{"formula": "aqueous conversion of [Cd(C2H8N2)2(H2O)2]²⁺ (distorted octahedral, singlet, ligand bound by 4 amine N) to [Cd(C2H8N2)2]²⁺ (tetrahedral, singlet, ligand bound by 4 amine N)", "case": "balanced by liquid water; ligand, in any protonation state: ethylenediamine", "xc": "r²SCAN-D4/SMD//B3LYP-D4 with no outer waters", "remark": "not checked against measurements", "ΔG⦵ at 25 °C [kJ mol⁻¹]": 5.7}
{"formula": "In-Zn-O in the amorphous phase (In:Zn at. ratio 1:3)", "case": "O atom (bonded to 2 In and 2 Zn; 3.41 Å from the defect) at an O vacancy holding one H (charge -1; as H on metal; the missing O was bonded to 1 In and 3 Zn; nearest metals Zn at 1.3 Å, In at 2.0 Å, Zn at 2.1 Å, Zn at 2.3 Å and Zn at 3.1 Å)", "xc": "HSE06 on r²SCAN geometries", "remark": "such values missed their lab check; a learned potential made the glass; it may ionize in a larger cell; metals trap two of the electrons, and in HSE06 such forms are almost never as stable as charge +1", "NQCC C_Q for ¹⁷O [MHz]": -1.87}
{"formula": "H_i defect in amorphous In-Sn-Zn oxide, cation ratio In:Sn:Zn = 3:1:2", "case": "number of atoms: 145, sample index: 6, Fermi level: CBM, reference: ½H2", "xc": "HSE06 hybrid DFT", "remark": "a learned potential made the glass; not checked against measurements", "lowest defect formation energy over all sites, charge state +1 [eV]": -1.26, "formation energy of the charge -1 defect at its most stable site, with only hydrides counted in the -1 state [eV]": 1.05}
{"formula": "diamond cubic elemental silicon", "case": "Au(Si)-Fe(i) complex, charge 0, spin 3/2, about Cs symmetry, nucleus: Si with 3 Si at 2.33 to 2.34 Å, 1 Au at 2.42 Å and 1 Fe at 2.91 Å, 2.91 Å from the atom with the most spin", "xc": "r²SCAN on HSE06 geometries", "remark": "the isotropic part lacks core polarization", "isotropic hyperfine constant a(²⁹Si) [MHz]": -22.0, "²⁹Si anisotropic hyperfine parameter b (with A∥ = a + 2b) [MHz]": -2.16}